Relaxed structures from a DFT study of the Zn vacancy at the threading mixed (a+c) dislocation in ZnO (P63mc)

They can include metastable forms and reference structures, such as a clean host or a free molecule. Learned potentials proposed many of the starting structures, and made any amorphous part.

The defect in the dipole's cell (O336Zn335), relaxed in r2SCAN:
671
Lattice="19.4025 -19.5811 2.2742 19.1206 19.5811 -3.3933 0 0 10.4225" pbc="T T T"
O 25.107 9.298 -2.063
O 17.103 12.101 -2.011
O 23.563 12.116 -1.967
O 15.597 14.985 -1.972
O 21.918 9.292 -1.93
O 20.352 12.1 -1.918
O 18.888 14.914 -1.83
O 22.131 14.924 -1.815
Zn 28.489 7.406 -1.71
Zn 13.818 10.281 -1.663
Zn 26.772 10.218 -1.575
O 17.644 17.723 -1.633
O 20.86 17.716 -1.621
Zn 30.622 4.585 -1.546
Zn 15.423 7.349 -1.509
Zn 15.462 13.068 -1.471
Zn 25.221 7.474 -1.351
Zn 17.031 10.206 -1.421
Zn 23.541 10.252 -1.356
Zn 25.197 13.046 -1.386
Zn 27.034 4.75 -1.272
Zn 18.718 7.413 -1.294
Zn 20.296 10.223 -1.312
Zn 18.717 13.016 -1.301
Zn 21.967 13.037 -1.272
Zn 21.992 7.448 -1.245
Zn 17.244 15.825 -1.2
Zn 20.561 4.663 -1.078
Zn 23.826 4.673 -1.095
Zn 20.511 15.825 -1.135
Zn 35.697 0.937 -1.039
Zn 28.931 2.087 -0.955
Zn 32.508 1.316 -0.933
O 32.643 4.87 -0.894
Zn 19.259 18.625 -0.92
Zn 30.685 -0.585 -0.761
Zn 19.37 1.907 -0.804
Zn 22.577 1.905 -0.796
Zn 25.782 1.918 -0.833
Zn 34.316 3.844 -0.562
Zn 21.336 -0.887 -0.472
Zn 24.537 -0.886 -0.491
Zn 27.716 -0.826 -0.505
O 8.445 1.944 -0.522
O 11.652 1.889 -0.532
O 7.199 4.704 -0.299
Zn 26.586 -3.666 -0.163
Zn 13.011 0.564 -0.214
O 31.69 -4.412 -0.138
O 10.544 4.624 -0.129
O 9.019 7.472 -0.091
Zn 29.867 -3.555 0.031
Zn 3.628 0.924 0.008
Zn 6.835 0.939 0.002
Zn 10.023 0.884 -0.003
Zn 17.032 -3.741 0.148
O 10.692 10.311 0.053
Zn 28.38 -6.439 0.152
Zn 5.554 3.739 0.226
O 12.306 7.381 0.168
Zn 8.819 3.719 0.299
O 28.324 7.469 0.264
O 13.871 10.298 0.334
O 13.96 4.404 0.356
Zn 7.347 6.54 0.422
O 26.686 10.273 0.394
Zn 31.616 -6.334 0.461
Zn 12.123 3.576 0.516
O 15.481 7.357 0.491
O 15.507 13.104 0.52
O 12.335 -4.734 0.638
O 30.174 4.603 0.644
Zn 10.589 6.468 0.599
O 25.172 7.472 0.62
O 17.065 10.224 0.568
O 23.504 10.274 0.619
O 25.132 13.105 0.588
Zn 15.581 -6.579 0.676
O 33.832 -1.749 0.652
O 26.907 4.708 0.699
Zn 30.01 6.631 0.734
O 18.74 7.4 0.693
O 21.982 7.439 0.734
O 20.296 10.237 0.669
O 18.726 13.049 0.684
O 21.94 13.076 0.706
O 10.741 -7.507 0.815
O 17.267 4.55 0.789
Zn 12.231 9.276 0.793
Zn 28.353 9.343 0.847
O 17.262 15.878 0.791
O 20.491 15.878 0.85
Zn 33.328 -3.66 0.857
O 35.735 1.003 0.946
O 20.563 4.62 0.909
O 23.789 4.64 0.884
Zn 13.829 6.325 0.939
Zn 14.041 -3.944 1.041
O 32.543 1.305 1.045
O 28.924 1.907 1.011
Zn 13.799 12.192 0.958
Zn 15.404 9.262 1.075
O 19.224 18.684 1.06
O 7.603 -7.5 1.216
Zn 12.418 -6.597 1.224
O 9.293 -4.695 1.22
O 30.61 -0.616 1.197
O 16.173 1.724 1.192
O 19.388 1.834 1.182
O 22.598 1.848 1.187
O 25.804 1.861 1.151
Zn 26.825 6.594 1.199
Zn 25.143 9.348 1.179
Zn 17.07 12.099 1.207
Zn 15.561 14.944 1.235
Zn 28.425 3.732 1.31
Zn 17.089 6.473 1.265
Zn 18.667 9.294 1.263
Zn 21.924 9.322 1.302
Zn 20.339 12.101 1.311
Zn 23.571 12.128 1.269
Zn 10.836 -9.355 1.432
Zn 35.484 -0.918 1.371
Zn 15.592 3.631 1.363
O 34.379 3.92 1.391
Zn 20.369 6.523 1.401
Zn 23.612 6.536 1.373
Zn 18.869 14.887 1.393
Zn 22.116 14.907 1.416
O 6.199 -4.649 1.482
O 11.329 -1.947 1.519
O 21.352 -0.959 1.511
O 24.557 -0.955 1.49
O 27.712 -0.949 1.469
O 14.931 -1.361 1.562
O 18.132 -1.014 1.566
Zn 32.501 -0.67 1.564
Zn 18.92 3.731 1.572
Zn 22.192 3.741 1.618
Zn 25.402 3.752 1.572
Zn 17.622 17.664 1.59
Zn 20.836 17.679 1.607
Zn 9.254 -6.58 1.72
O 4.955 -1.837 1.746
O 8.161 -1.824 1.658
O 12.967 0.591 1.741
Zn 30.667 1.424 1.726
Zn 34.214 1.984 1.719
Zn 10.941 -3.836 1.767
O 23.357 -3.753 1.79
O 26.62 -3.762 1.83
O 30.975 4.058 1.807
O 23.315 -14.887 1.936
O 20.137 -3.758 1.865
Zn 17.829 0.911 1.937
Zn 21.005 0.948 1.92
Zn 24.216 0.95 1.899
Zn 27.431 0.955 1.871
O 20.062 -14.897 1.996
O 21.898 -6.55 2.028
O 25.143 -6.545 2.004
O 29.954 -3.67 2.038
O 3.655 0.962 1.991
O 6.866 0.985 1.982
O 10.042 0.956 1.97
O 21.866 -12.124 2.086
O 25.126 -12.103 2.068
O 23.555 -9.333 2.087
O 26.824 -9.308 2.135
O 28.418 -6.487 2.141
O 16.969 -3.873 2.108
Zn 7.819 -3.715 2.095
Zn 14.851 0.641 2.111
O 16.833 -14.843 2.165
O 18.643 -12.103 2.241
O 20.322 -9.349 2.189
O 18.687 -6.591 2.218
Zn 4.626 -3.726 2.231
Zn 22.968 -1.854 2.226
Zn 26.16 -1.864 2.226
Zn 29.396 -1.748 2.186
O 5.583 3.784 2.212
Zn 32.804 4.7 2.22
Zn 19.811 -18.679 2.307
Zn 19.772 -1.857 2.282
Zn 13.054 -1.459 2.341
Zn 9.822 -0.971 2.345
O 8.863 3.785 2.29
Zn 16.591 -1.964 2.376
Zn 6.577 -0.919 2.424
O 7.372 6.579 2.406
Zn 21.707 -15.87 2.511
O 17.094 -9.331 2.459
O 31.678 -6.34 2.465
Zn 21.768 -4.65 2.527
Zn 24.985 -4.64 2.501
Zn 3.351 -0.937 2.463
O 12.206 3.679 2.52
Zn 18.465 -15.879 2.604
O 15.416 -12.067 2.551
O 15.486 -6.533 2.641
Zn 28.279 -4.562 2.621
O 10.632 6.504 2.588
Zn 20.28 -13.083 2.735
Zn 23.507 -13.06 2.655
Zn 25.189 -10.24 2.721
Zn 23.53 -7.451 2.669
Zn 26.774 -7.413 2.712
Zn 18.631 -4.695 2.705
Zn 11.726 1.743 2.686
Zn 2.052 1.856 2.703
Zn 5.264 1.885 2.689
Zn 8.48 1.876 2.709
O 29.833 6.634 2.679
Zn 21.963 -10.275 2.752
Zn 28.432 -10.232 2.83
Zn 20.342 -7.48 2.782
O 12.273 9.279 2.789
O 28.254 9.336 2.82
Zn 17.08 -13.05 2.938
Zn 18.756 -10.269 2.932
O 13.905 -9.285 2.89
Zn 30.028 -7.364 2.912
O 13.842 -3.659 2.89
O 33.4 -3.586 2.866
Zn 7.215 4.674 2.924
O 13.884 6.324 2.944
Zn 31.588 -4.417 3.043
O 13.853 12.187 2.96
O 12.244 -12 3.098
Zn 17.156 -7.473 3.075
Zn 10.524 4.58 3.081
Zn 8.994 7.467 3.127
O 15.445 9.243 3.072
O 25.092 9.31 3.15
O 12.322 -6.495 3.191
Zn 15.505 -4.646 3.195
O 26.733 6.508 3.171
O 18.684 9.274 3.249
O 17.101 12.102 3.2
O 23.556 12.123 3.243
O 15.596 14.986 3.239
Zn 15.569 -10.254 3.278
O 35.442 -0.866 3.35
O 28.356 3.702 3.262
O 17.123 6.433 3.256
O 23.562 6.479 3.35
O 21.908 9.295 3.28
Zn 10.649 10.32 3.266
O 20.348 12.102 3.293
Zn 13.905 -13.012 3.368
O 10.715 -9.265 3.394
O 15.656 3.553 3.372
Zn 29.926 4.847 3.391
O 20.362 6.478 3.383
Zn 12.239 7.371 3.375
O 18.886 14.915 3.382
O 22.128 14.927 3.396
Zn 14.001 -7.449 3.548
O 32.387 -0.628 3.528
O 25.336 3.671 3.548
Zn 13.845 4.402 3.536
Zn 13.816 10.281 3.548
O 18.928 3.664 3.564
O 22.157 3.668 3.602
Zn 28.353 7.545 3.575
Zn 26.733 10.265 3.644
O 17.639 17.723 3.576
O 20.858 17.716 3.59
O 9.155 -6.493 3.686
O 10.799 -3.694 3.732
O 30.653 1.458 3.725
O 34.232 2.068 3.685
Zn 15.419 7.35 3.702
Zn 15.461 13.069 3.74
Zn 12.405 -10.184 3.773
Zn 17.027 10.207 3.79
Zn 25.181 13.064 3.827
Zn 12.507 -4.663 3.888
Zn 33.805 -1.872 3.866
O 17.793 0.841 3.915
O 20.968 0.873 3.901
O 24.168 0.871 3.881
O 27.402 0.909 3.854
Zn 18.709 7.415 3.917
Zn 25.174 7.484 3.85
Zn 20.287 10.227 3.9
Zn 23.524 10.26 3.857
Zn 18.713 13.017 3.911
Zn 21.96 13.042 3.94
Zn 17.226 4.604 3.998
Zn 26.916 4.746 4.035
Zn 21.971 7.455 3.969
Zn 17.242 15.826 4.013
Zn 10.833 -7.436 4.063
O 7.726 -3.629 4.067
O 14.775 0.589 4.072
Zn 20.54 4.664 4.137
Zn 23.763 4.684 4.133
Zn 20.508 15.827 4.078
O 4.571 -3.663 4.209
O 22.927 -1.919 4.206
O 26.131 -1.923 4.206
O 29.327 -1.858 4.173
Zn 35.741 0.9 4.188
Zn 32.588 1.234 4.211
O 32.749 4.696 4.245
O 19.836 -18.634 4.29
O 19.725 -1.928 4.26
O 12.966 -1.318 4.306
O 9.731 -0.876 4.332
Zn 28.908 2.124 4.31
Zn 19.255 18.623 4.292
O 16.594 -2.089 4.353
O 3.301 -0.875 4.443
O 6.506 -0.843 4.405
Zn 16.158 1.858 4.401
Zn 19.369 1.906 4.407
Zn 22.576 1.9 4.414
Zn 25.777 1.912 4.366
O 21.728 -15.826 4.493
Zn 7.642 -7.47 4.453
Zn 9.325 -4.71 4.468
O 21.713 -4.69 4.503
O 24.962 -4.673 4.486
Zn 30.645 -0.478 4.466
O 18.489 -15.821 4.58
O 23.514 -13.022 4.634
O 23.511 -7.456 4.647
O 28.295 -4.594 4.62
Zn 34.502 3.791 4.563
O 20.27 -13.041 4.709
O 21.944 -10.254 4.726
O 25.196 -10.22 4.703
O 26.792 -7.415 4.7
O 18.539 -4.75 4.673
Zn 6.194 -4.661 4.718
Zn 21.335 -0.89 4.74
Zn 24.533 -0.891 4.723
Zn 27.703 -0.855 4.715
O 2.014 1.909 4.681
O 5.226 1.94 4.668
O 8.447 1.944 4.689
O 11.652 1.889 4.679
O 28.464 -10.215 4.819
O 20.287 -7.487 4.752
Zn 11.249 -2.065 4.76
Zn 14.898 -1.289 4.79
Zn 18.116 -0.906 4.79
O 17.054 -12.99 4.906
O 18.712 -10.249 4.9
O 30.082 -7.364 4.914
Zn 8.122 -1.87 4.888
O 7.205 4.705 4.911
Zn 18.255 -17.729 5.038
O 17.07 -7.5 5.043
Zn 23.338 -3.689 5.017
Zn 4.926 -1.87 4.975
Zn 13.009 0.562 4.996
O 15.349 -4.753 5.148
O 31.693 -4.413 5.072
Zn 20.142 -3.679 5.097
Zn 26.58 -3.678 5.054
O 10.547 4.624 5.083
O 9.022 7.474 5.12
Zn 20.133 -14.936 5.224
Zn 23.355 -14.918 5.164
O 15.496 -10.249 5.244
Zn 25.13 -6.493 5.236
Zn 29.877 -3.54 5.234
Zn 3.636 0.918 5.22
Zn 6.838 0.936 5.214
Zn 10.023 0.883 5.208
O 13.827 -12.96 5.344
Zn 21.905 -12.129 5.322
Zn 25.134 -12.104 5.297
Zn 23.566 -9.307 5.321
Zn 21.909 -6.498 5.263
O 29.919 4.789 5.317
O 10.693 10.315 5.264
Zn 16.961 -14.887 5.378
Zn 20.364 -9.327 5.429
Zn 26.808 -9.283 5.36
Zn 28.382 -6.433 5.363
Zn 17.036 -3.737 5.359
Zn 5.564 3.737 5.437
O 12.307 7.382 5.379
Zn 18.716 -12.122 5.478
O 13.896 -7.489 5.511
Zn 18.732 -6.537 5.462
Zn 8.823 3.718 5.51
Zn 31.6 3.881 5.538
O 28.33 7.52 5.534
O 13.871 10.301 5.546
O 13.962 4.404 5.568
Zn 7.35 6.541 5.633
O 26.687 10.285 5.615
O 12.31 -10.208 5.737
Zn 17.174 -9.341 5.702
Zn 31.616 -6.334 5.673
Zn 12.125 3.576 5.727
O 15.482 7.357 5.703
O 15.508 13.105 5.731
Zn 15.539 -12.124 5.794
Zn 10.591 6.469 5.81
O 25.164 7.473 5.819
O 17.066 10.224 5.78
O 23.505 10.275 5.831
O 25.13 13.11 5.802
Zn 15.584 -6.565 5.887
O 12.343 -4.715 5.851
O 33.822 -1.748 5.862
O 18.742 7.4 5.905
O 21.985 7.437 5.948
O 20.297 10.237 5.881
O 18.725 13.052 5.896
O 21.94 13.078 5.918
O 10.736 -7.469 6.028
O 17.269 4.55 6.002
O 26.989 4.691 5.998
Zn 30.009 6.618 5.972
Zn 12.231 9.278 6.004
O 17.262 15.886 6.005
Zn 14.013 -9.327 6.137
Zn 33.327 -3.66 6.072
O 20.569 4.62 6.124
O 23.805 4.642 6.109
Zn 28.361 9.389 6.096
O 20.491 15.882 6.062
O 35.746 0.995 6.17
O 32.601 1.281 6.165
Zn 13.83 6.326 6.151
Zn 13.799 12.195 6.168
Zn 14.047 -3.917 6.255
O 25.804 1.854 6.345
O 28.97 2.05 6.275
Zn 15.405 9.263 6.286
O 19.227 18.691 6.272
Zn 12.416 -12.035 6.371
O 7.588 -7.465 6.422
Zn 12.422 -6.578 6.435
O 9.291 -4.678 6.432
O 30.601 -0.542 6.414
O 16.174 1.722 6.403
O 19.389 1.833 6.393
O 22.602 1.847 6.398
Zn 26.816 6.599 6.397
Zn 25.143 9.347 6.391
Zn 17.071 12.099 6.419
Zn 15.564 14.946 6.448
O 34.495 3.886 6.529
Zn 17.09 6.473 6.477
Zn 18.668 9.294 6.476
Zn 21.925 9.322 6.516
Zn 20.338 12.102 6.523
Zn 23.57 12.129 6.483
Zn 10.807 -9.316 6.635
Zn 35.477 -0.922 6.585
Zn 15.594 3.63 6.576
Zn 20.371 6.523 6.614
Zn 23.616 6.539 6.598
Zn 18.868 14.89 6.604
Zn 22.115 14.909 6.628
O 6.194 -4.635 6.691
O 11.328 -1.94 6.731
O 21.352 -0.959 6.724
O 24.558 -0.954 6.704
O 27.717 -0.913 6.684
Zn 28.697 3.953 6.681
O 14.927 -1.37 6.769
O 18.129 -1.016 6.779
Zn 32.492 -0.659 6.78
Zn 18.924 3.731 6.785
Zn 22.202 3.74 6.831
Zn 25.439 3.746 6.764
Zn 17.625 17.676 6.803
Zn 20.835 17.685 6.818
Zn 9.243 -6.56 6.933
O 8.158 -1.817 6.87
O 18.218 -17.67 7.014
Zn 10.942 -3.828 6.978
O 23.358 -3.751 7.002
O 26.626 -3.744 7.045
O 4.952 -1.832 6.957
O 12.969 0.592 6.952
Zn 27.476 1.014 7.033
Zn 30.746 1.516 7.023
Zn 34.211 1.982 6.952
O 23.331 -14.885 7.144
O 20.137 -3.759 7.077
Zn 17.831 0.91 7.148
Zn 21.008 0.949 7.129
Zn 24.227 0.954 7.112
O 20.101 -14.895 7.199
O 21.9 -6.548 7.239
O 25.146 -6.537 7.217
O 29.963 -3.644 7.24
O 3.658 0.962 7.202
O 6.866 0.988 7.194
O 10.043 0.959 7.181
O 16.936 -14.823 7.343
O 21.878 -12.119 7.296
O 25.132 -12.099 7.279
O 23.559 -9.329 7.298
O 26.827 -9.302 7.347
O 16.969 -3.876 7.321
Zn 7.814 -3.705 7.307
Zn 14.853 0.639 7.321
O 18.663 -12.098 7.447
O 20.327 -9.346 7.4
O 18.686 -6.595 7.43
O 28.422 -6.474 7.352
Zn 4.62 -3.718 7.443
Zn 22.97 -1.853 7.437
Zn 26.173 -1.839 7.441
Zn 29.403 -1.716 7.385
O 31.471 3.547 7.378
O 5.588 3.785 7.423
Zn 19.83 -18.691 7.519
Zn 19.771 -1.858 7.493
O 8.866 3.786 7.502
Zn 16.588 -1.967 7.589
Zn 13.05 -1.452 7.555
Zn 9.82 -0.967 7.557
Zn 6.574 -0.915 7.636
Zn 33.092 4.675 7.634
O 7.374 6.579 7.618
Zn 21.731 -15.875 7.722
O 17.095 -9.341 7.671
O 31.678 -6.333 7.678
Zn 21.77 -4.648 7.739
Zn 24.991 -4.63 7.712
Zn 3.347 -0.934 7.674
O 12.208 3.679 7.732
Zn 18.527 -15.892 7.812
O 15.443 -12.102 7.763
Zn 28.29 -4.544 7.83
O 10.634 6.505 7.799
Zn 20.295 -13.083 7.943
Zn 23.515 -13.059 7.866
Zn 25.192 -10.237 7.932
Zn 23.534 -7.446 7.88
Zn 26.779 -7.406 7.922
O 15.488 -6.54 7.852
Zn 18.631 -4.697 7.917
Zn 11.727 1.745 7.898
Zn 2.054 1.856 7.915
Zn 5.265 1.886 7.9
Zn 8.481 1.878 7.92
O 29.976 6.364 7.941
Zn 21.968 -10.272 7.963
Zn 28.434 -10.229 8.041
Zn 20.345 -7.478 7.994
O 12.275 9.279 8
Zn 18.764 -10.267 8.142
O 13.914 -9.298 8.103
Zn 30.028 -7.359 8.123
O 13.847 -3.66 8.11
O 33.404 -3.583 8.081
Zn 7.218 4.675 8.136
O 28.3 9.257 8.06
Zn 17.12 -13.052 8.168
O 13.887 6.325 8.155
O 13.855 12.187 8.17
O 12.292 -12.037 8.328
Zn 17.157 -7.481 8.286
Zn 31.588 -4.408 8.253
Zn 10.527 4.581 8.293
Zn 8.996 7.468 8.338
O 15.448 9.243 8.283
O 12.331 -6.498 8.404
Zn 15.504 -4.655 8.405
O 26.768 6.517 8.36
Zn 13.94 -13.075 8.528
Zn 15.572 -10.276 8.484
O 17.129 6.433 8.468
O 18.689 9.273 8.46
Zn 10.65 10.32 8.478
O 10.733 -9.273 8.603
O 35.453 -0.848 8.564
O 15.661 3.554 8.584
O 20.375 6.478 8.595
O 23.593 6.479 8.571
Zn 12.242 7.371 8.586
O 32.436 -0.599 8.742
O 25.425 3.679 8.743
O 28.73 3.883 8.679
Zn 13.849 4.403 8.748
Zn 14.005 -7.461 8.76
O 18.941 3.668 8.777
O 22.192 3.678 8.815
O 9.163 -6.496 8.902
O 10.802 -3.694 8.944
O 34.168 2.113 8.93
Zn 12.416 -10.207 8.983
O 27.393 0.935 9.024
O 30.606 1.295 8.985
Zn 12.509 -4.665 9.098
Zn 33.823 -1.863 9.074
O 17.795 0.842 9.126
O 20.971 0.878 9.11
O 24.174 0.884 9.096
Zn 17.234 4.604 9.208
Zn 10.843 -7.439 9.272
O 7.729 -3.629 9.28
O 14.777 0.587 9.282
O 4.57 -3.659 9.422
O 22.93 -1.914 9.417
O 26.14 -1.906 9.42
O 29.304 -1.891 9.374
O 19.843 -18.639 9.501
O 19.726 -1.926 9.471
O 12.966 -1.316 9.519
O 9.731 -0.875 9.544
O 16.593 -2.09 9.566
O 6.506 -0.842 9.617
Zn 16.158 1.858 9.613
O 21.743 -15.828 9.705
Zn 7.64 -7.456 9.673
Zn 9.328 -4.709 9.679
O 21.714 -4.687 9.714
O 24.965 -4.665 9.696
O 3.301 -0.871 9.655
O 18.529 -15.829 9.79
O 23.52 -13.022 9.846
O 28.29 -4.603 9.829
O 20.282 -13.041 9.919
O 21.947 -10.251 9.938
O 25.197 -10.219 9.913
O 23.513 -7.452 9.858
O 26.79 -7.416 9.91
Zn 6.193 -4.655 9.932
O 18.539 -4.749 9.884
O 2.003 1.913 9.893
O 5.222 1.941 9.88
O 28.465 -10.214 10.031
O 20.288 -7.485 9.963
Zn 11.249 -2.064 9.971
Zn 14.897 -1.291 10.006
Zn 18.115 -0.906 10.001
O 17.082 -13.003 10.134
O 18.718 -10.249 10.111
O 30.082 -7.365 10.125
Zn 8.122 -1.868 10.1
Zn 18.262 -17.732 10.249
Zn 23.339 -3.685 10.228
Zn 4.924 -1.866 10.187
O 17.072 -7.503 10.253
Zn 20.141 -3.677 10.308
Zn 20.157 -14.934 10.444
Zn 23.364 -14.916 10.379
O 15.505 -10.257 10.45
Zn 25.132 -6.487 10.445
O 15.35 -4.765 10.36
O 13.891 -13.025 10.494
Zn 21.914 -12.125 10.534
Zn 25.138 -12.102 10.508
Zn 23.569 -9.303 10.532
Zn 21.911 -6.495 10.474
Zn 17.019 -14.901 10.62
Zn 20.368 -9.323 10.641
Zn 26.809 -9.283 10.571
Zn 18.736 -12.118 10.696
O 13.894 -7.509 10.725
Zn 18.732 -6.536 10.673
O 12.325 -10.273 10.948
Zn 17.177 -9.343 10.913
Zn 15.554 -12.128 11.002
Zn 14.011 -9.351 11.347
Zn 12.462 -12.119 11.547
O 18.197 -17.661 12.224
